Computed values

Q: What does HSE06 (partly with r2SCAN force constants) + T-matrix give for Mn on C's site in 4H-SiC (4H polytype, quasi-cubic (k) C site, charge +1, 2 unpaired electrons, Mn relaxed off the site, like an interstitial beside a vacancy) (remark: not checked against measurements; the defect's scattering is probably a little low; a charged defect's resonance can depend on the cell's size; leaves out scattering by the defect's spin or reorientation; from a small supercell, whose images affect the defect strongly)?
A: The lowest phonon scattering resonance frequency (sharp or broad) from phase-shift analysis is 4.7 THz.

Q: What does PBEsol (partly with r2SCAN force constants) + T-matrix give for the point defect Sb_Ga in corundum-type gallium(III) oxide (electrically neutral) (remark: not checked against measurements)?
A: The lowest phonon scattering resonance frequency (sharp or broad) from phase-shift analysis is 3.0 THz.

Q: What does HSE06 (partly with r2SCAN force constants) + T-matrix give for the point defect N_C in cubic diamond (carbon) (net charge -1 e) (remark: not checked against measurements; from a small supercell, whose images affect the defect strongly)?
A: The lowest phonon scattering resonance frequency (sharp or broad) from phase-shift analysis is 15 THz.